DFT results

formula, system, functional, energy of mixing from W2MoS3Se3 and W2MoTe3Se3 as such sheets [meV/atom]
W₂MoTeS₂Se₃, nanosheet, PET-OMAD-S (machine-learned potential), -0.591